{"formula": "rock salt InP", "xc": "PBE+SOC", "electronic density of states near the Fermi level (within about 0.2 eV) [states/eV per atom]": 0.529, "mean Fermi velocity ⟨vF⟩ [10⁵ m/s]": 7.244}
{"formula": "Ta2NbSi6", "sg": "C222", "xc": "DFT (PBEsol)", "electronic density of states near the Fermi level (within about 0.2 eV) [states/eV per atom]": 0.371}
{"formula": "CuCdSSe", "sg": "No. 25", "xc": "DFT (PBEsol)", "electronic density of states near the Fermi level (within about 0.2 eV) [states/eV per atom]": 0.684, "mean Fermi velocity ⟨vF⟩ [10⁵ m/s]": 3.314}
{"formula": "Bi2LaBaSb2", "sg": "No. 8", "xc": "DFT (PBE)", "electronic density of states near the Fermi level (within about 0.2 eV) [states/eV per atom]": 0.633}
{"formula": "Pd3IrSi4", "sg": "No. 6", "case": "at 8 GPa", "xc": "DFT (PBE)", "electronic density of states near the Fermi level (within about 0.2 eV) [states/eV per atom]": 0.226}
{"formula": "PtIrSi2", "sg": "No. 11", "xc": "DFT (PBE)", "electronic density of states near the Fermi level (within about 0.2 eV) [states/eV per atom]": 0.131}
{"formula": "ZnHgOS", "sg": "No. 156", "xc": "DFT (PBE)", "electronic density of states near the Fermi level (within about 0.2 eV) [states/eV per atom]": 0.171, "mean Fermi velocity ⟨vF⟩ [10⁵ m/s]": 1.902}
{"formula": "NbMoSe4", "sg": "No. 187", "case": "+1.6% biaxial strain in the (0001) plane, other dimensions held", "xc": "PBE+D3(BJ)", "electronic density of states near the Fermi level (within about 0.2 eV) [states/eV per atom]": 0.477, "total energy per atom referenced to zero strain [meV atom⁻¹]": 6.128, "average in-plane normal stress (+ tensile, − compressive) [GPa]": 3.142}
{"formula": "InLi3", "sg": "No. 139", "case": "on the lattice of Li3Al", "xc": "rSCAN", "electronic density of states near the Fermi level (within about 0.2 eV) [states/eV per atom]": 0.324, "mean Fermi velocity ⟨vF⟩ [10⁵ m/s]": 7.909}
{"formula": "TiSSe", "case": "two-dimensional structure", "xc": "DFT (PBEsol)", "electronic density of states near the Fermi level (within about 0.2 eV) [states/eV per atom]": 0.270}
{"formula": "TaNbC2", "sg": "P-6m2", "xc": "DFT (r2SCAN)", "electronic density of states near the Fermi level (within about 0.2 eV) [states/eV per atom]": 0.353, "mean Fermi velocity ⟨vF⟩ [10⁵ m/s]": 4.707}
{"formula": "ScAlBi2", "sg": "R-3m", "xc": "DFT (PBE)", "electronic density of states near the Fermi level (within about 0.2 eV) [states/eV per atom]": 0.556, "mean Fermi velocity ⟨vF⟩ [10⁵ m/s]": 5.081}
{"formula": "TaScC2", "sg": "No. 166", "xc": "PBE+SOC", "electronic density of states near the Fermi level (within about 0.2 eV) [states/eV per atom]": 0.143}
{"formula": "In4CuPd", "sg": "No. 97", "xc": "DFT (PBE)", "remark": "doubtful: the k-mesh, or the interpolation on it, may be too coarse", "electronic density of states near the Fermi level (within about 0.2 eV) [states/eV per atom]": 0.384}
{"formula": "Ni5PdFeMn", "sg": "No. 38", "case": "-3.6% uniaxial strain along [010], other dimensions held", "xc": "DFT (PBE)", "electronic density of states near the Fermi level (within about 0.2 eV) [states/eV per atom]": 0.708, "spin polarization near the Fermi level [%]": -42.56, "maximum atom-resolved spin moment [Bohr magnetons]": 3.382, "total energy per atom referenced to zero strain [meV atom⁻¹]": 12.85, "axial stress under uniaxial loading (tensile positive) [GPa]": -9.940}
{"formula": "Fe2Mn", "sg": "No. 67", "xc": "DFT (PBEsol)", "electronic density of states near the Fermi level (within about 0.2 eV) [states/eV per atom]": 1.279, "spin polarization near the Fermi level [%]": 47.31, "maximum atom-resolved spin moment [Bohr magnetons]": 2.157}